{"formula": "SnTa4C2Se", "sg": "P-6m2", "case": "+3% uniaxial strain along [1-100]", "xc": "PET-MAD-S 1.6 (machine-learned potential)", "mean atomic volume [Å³/atom]": 15.4}
{"formula": "BaPbSn2O6 (barium lead tin oxide)", "sg": "Pmm2", "case": "-3% biaxial strain in the (010) plane", "xc": "SevenNet-l3i5 (machine-learned potential)", "strain energy [meV/atom]": 23.96, "average in-plane normal stress (+ tensile, − compressive) [GPa]": -9.373}
{"formula": "NiPbH6 (nickel lead hydride)", "sg": "R-3m", "xc": "hybrid DFT (HSE06)", "calculated energy gap [eV]": 3.11}
{"formula": "Zr2Hf2Ge3 (zirconium hafnium germanide)", "sg": "C2/m", "case": "on the lattice of Zr2Ti2Ge3", "xc": "DFT (PBEsol)", "calculated energy gap [eV]": 0.00}
{"formula": "BaSrGa2F10 (barium strontium gallium fluoride)", "sg": "C2", "xc": "DFT (r2SCAN)", "remark": "doubtful", "harmonic average of the effective mass of holes over crystal directions [m0]": 8.375}
{"formula": "indium antimonate", "sg": "Cmcm", "xc": "PET-OMat-S (machine-learned potential)", "VRH shear modulus G [GPa]": 27.92, "E_Hill [GPa]": 72.16, "Voigt-Reuss-Hill Poisson ratio ν_VRH": 0.293, "longitudinal sound velocity v_l (polycrystalline) [km s⁻¹]": 4.172, "transverse sound velocity v_t of the polycrystalline aggregate [km s⁻¹]": 2.259, "Debye temperature from elastic wave velocities [K]": 302.9}
{"formula": "Zn7S5SeTe", "sg": "R3m", "xc": "hybrid DFT (HSE06)", "mean atomic volume [Å³/atom]": 21.6}
{"formula": "AsTe", "sg": "Fm-3m", "case": "-0.5% uniaxial strain along [001]", "xc": "r²SCAN+D3(BJ)", "calculated energy gap [eV]": 0.00}
{"formula": "Mg-Zr-Pt-Zn compound MgZr2Pt4Zn", "sg": "R-3m", "case": "R-3m order with 50% unlike pairs", "xc": "DFT (PBEsol)", "mean atomic volume [Å³/atom]": 16.8}
{"formula": "Sc2SmO4Cl", "sg": "P4/mmm", "xc": "SevenNet-l3i5 (machine-learned potential)", "enthalpy of formation [eV atom⁻¹]": -3.13}
{"formula": "Pt-Au-Pb compound PtAuPb2", "sg": "Pmma", "xc": "DFT (r2SCAN)", "mean density of states in a window of roughly ±0.2 eV centred on E_F [states/eV per atom]": 0.420, "relative total energy (P-3m1 phase taken as zero) [meV/atom]": 55.63}
{"formula": "Ti3S3Se2Te", "sg": "P3m1", "xc": "r²SCAN+D3(BJ)", "mean density of states in a window of roughly ±0.2 eV centred on E_F [states/eV per atom]": 0.296}
{"formula": "Pd2Sr2TeSeO12", "sg": "C2", "xc": "MACE-MPA-0 (machine-learned potential)", "enthalpy of formation [eV atom⁻¹]": -1.44}
{"formula": "Cr-Sn compound CrSn", "sg": "P2_13", "case": "on the lattice of CrGe", "xc": "v2-sregTM", "magnetic moment per atom [Bohr magnetons per atom]": 0.48}
{"formula": "HfCrRuAl", "sg": "F-43m", "xc": "hybrid DFT (HSE06)", "magnetic moment per atom [Bohr magnetons per atom]": 0.75}
{"formula": "TaLaSbO6", "sg": "P312", "xc": "DFT (r2SCAN)", "a [Å]": 5.452, "unit-cell parameter c [Å]": 5.081, "D_calc [g/cm³]": 6.825, "mean distance to the closest neighbouring atom [Å]": 2.069}
{"formula": "TiBa2STe2Se", "sg": "Immm", "xc": "MS-PBEl", "mean density of states in a window of roughly ±0.2 eV centred on E_F [states/eV per atom]": 0.122}
{"formula": "La-Pt-Ag compound LaPt4Ag", "sg": "F-43m", "xc": "RPA@r²SCAN", "enthalpy of formation [eV atom⁻¹]": -0.72}
{"formula": "MnCr2Co5", "sg": "Cmmm", "xc": "DFT (r2SCAN)", "mean atomic volume [Å³/atom]": 10.3}
{"formula": "Ta-Mo-Ir-Rh compound TaMoIrRh", "sg": "Pmmm", "xc": "DFT (PBEsol)", "remark": "without LO-TO splitting", "top zone-centre optical mode [1/cm]": 226}
{"formula": "Rh-Pt-Ag compound RhPt5Ag4", "sg": "P4/mmm", "xc": "DFT (r2SCAN)", "mean density of states in a window of roughly ±0.2 eV centred on E_F [states/eV per atom]": 0.808}
{"formula": "Mn-Ni-Al compound MnNi5Al", "sg": "P4/mmm", "xc": "DFT (r2SCAN)", "remark": "not the ground state", "mean density of states in a window of roughly ±0.4 eV centred on E_F [states/eV per atom]": 0.932, "electron spin polarization in an energy window around E_F [%]": -21.63, "largest local magnetic moment (spin contribution) [Bohr magnetons]": 3.602}
{"formula": "Mn4IrRhSi2 (manganese iridium rhodium silicide)", "sg": "P-4m2", "xc": "PET-OMat-S (machine-learned potential)", "K_0 [GPa]": 256}
{"formula": "Au-Ag-Zn compound Au2AgZn", "sg": "P4/mmm", "xc": "DFT (r2SCAN)", "mean atomic volume [Å³/atom]": 16.5}
{"formula": "Ba3Ni2O6 (barium nickel oxide)", "sg": "I4/mmm", "case": "-0.8% biaxial strain in the (100) plane", "xc": "PBEsol+DMFT", "calculated energy gap [eV]": 0.00}
{"formula": "Nb-W compound NbW7", "sg": "P4/mmm", "case": "at 8 GPa", "xc": "GFN1-xTB (tight binding)", "mean atomic volume [Å³/atom]": 16.3}
{"formula": "Ta3ZnN (tantalum zinc nitride)", "sg": "Cmcm", "xc": "MACE-MPA-0 (machine-learned potential)", "mean atomic volume [Å³/atom]": 14.1}
{"formula": "hafnium(III) nitride", "sg": "P6_3/mmc", "xc": "MS-PBEl", "calculated energy gap [eV]": 0.00, "expt.": "HfN (Fm-3m): band gap = 0 eV (a metal, no gap)"}
{"formula": "MgMn2NbO6", "sg": "P1", "xc": "HSE12", "transverse sound velocity v_t of the polycrystalline aggregate [km s⁻¹]": 3.712, "Debye temperature from elastic wave velocities [K]": 557.4}
{"formula": "CS2", "sg": "Pbcn", "xc": "HSE06+BSE", "E_B of the lowest-lying direct exciton [eV]": 2.845, "lowest bright exciton energy [eV]": 3.263}
{"formula": "HfZrPdS6", "sg": "P1", "case": "+2% biaxial strain in the (010) plane", "xc": "r²SCAN+D3(BJ)", "m_e* [m0]": 0.44}
{"formula": "Ca-Mg-Ni-Al compound Ca2MgNi4Al3", "sg": "P-4m2", "case": "+1.6% uniaxial strain along [001]", "xc": "DFT (PBEsol)", "strain energy [meV/atom]": 0.908, "tension-positive uniaxial stress [GPa]": 0.770}